{"formula": "the reaction CH3OH* → CH3* + OH* on Rh(111) precovered with 1.9 acac per nm²", "case": "1.57 nm² cell, acac: acetylacetonate", "xc": "RPBE//rev-vdW-DF2", "remark": "the clean surface's cell may differ in width", "TS energy shift, covered minus clean surface, gas-referenced [eV]": 0.01}
{"formula": "dissociation of adsorbed N2H4 into 2 adsorbed NH2 on Ru(0001) with 9.8 preadsorbed NH per nm²", "case": "A = 1.02 nm²", "xc": "r²SCAN+rVV10//rev-vdW-DF2", "remark": "the same calculation in rev-vdW-DF2 missed its lab check on clean surfaces' barriers; the barrier may be too high, as the path starts above the reactants' lowest state; the layer rearranges into a higher form than its reference, and a lower one may exist", "TS energy shift, covered minus clean surface, gas-referenced [eV]": 1.15}
{"formula": "reaction MoCl* → Mo* + Cl* on Mo(321) precovered with 7.2 Cl per nm²", "case": "A = 1.11 nm²", "xc": "r²SCAN+rVV10//rev-vdW-DF2", "remark": "the same calculation in rev-vdW-DF2 missed its lab check on clean surfaces' barriers; the barrier may be far too high, as the path may not begin at the reactant's lowest pose; the saddle has no imaginary mode on a rigid slab; the layer rearranges into a higher form than its reference, and a lower one may exist", "TS energy shift, covered minus clean surface, gas-referenced [eV]": 2.55}